Computed values

Calculations on a Te dopant on a S site (site 2 of 3) in ordered PbCd3S1.5Se2.5 (Cm) (1 of 6 replaced) with MS0 yield a computed largest spacing between adjacent energy levels near the Fermi level of 0.546 eV and a computed HOMO-LUMO gap of 0.546 eV.
Calculations on the (110) face of Ti2NbIn (Fm-3m) (film thickness 9.2 Å) with PBEsol yield a work function φ of 4.46 eV.
With HISS, we obtain for the (010) face of NaBH3 (P-1) (film thickness 12.7 Å) a conduction band minimum below the vacuum level of 0.57 eV.
With LDA, we obtain for an As dopant on a Se site (site 3 of 4) in ordered In0.25Ga0.75Se (Imm2) (1 of 16 replaced) a computed HOMO-LUMO gap of 0.000 eV.